Crystal & System & Theory & Remark & ΔE_B(O 1s, initial state) with respect to the pristine-film O average [eV] & Initial-state chemical shift of the O 1s XPS binding energy from the same atom's defect-free value [eV] \\
\hline
glassy InGaZnO₄ & O atom (bonded to 2 In and 2 Zn; 3.70 Å from the defect) at an O vacancy holding two H (charge +2; as one H on metal and a hydroxyl; the missing O was bonded to 2 In, 1 Ga and 1 Zn; nearest metals In at 2.0 Å, Zn at 2.1 Å, Ga at 2.3 Å, In at 2.8 Å and Zn at 3.2 Å) & r²SCAN & not checked against measurements; a learned potential made the glass; without the cell's charged background, about 0.2 eV higher per unit of positive charge; with the core hole its sign may differ & 0.43 & 0.21 \\
non-crystalline In–Ga–Zn oxide with [In]:[Ga]:[Zn] = 3:1:1 & O atom (neighbours Ga at 1.85 Å (which has 4 O), In at 2.15 Å (6 O), In at 2.18 Å (6 O); 3.21 Å from the defect) at an O vacancy (charge 0; the missing O was bonded to 2 In and 1 Ga; nearest metals Ga at 1.6 Å, In at 1.9 Å, In at 2.6 Å, In at 3.5 Å and In at 3.7 Å) & r²SCAN & not checked against measurements; a learned potential made the glass; it may ionize in a larger cell; with the core hole its sign may differ & 0.56 & -0.30 \\